Computed values

Cl6 In2 La1 Na1 in R3, No. 146 was studied in DFT-HSE06, where its heat of formation equals -1.77 eV/atom. Within DFT (LDA), H2 K2 S1 in C2/c, No. 15 is found to have a heat of formation of -0.79 eV/atom.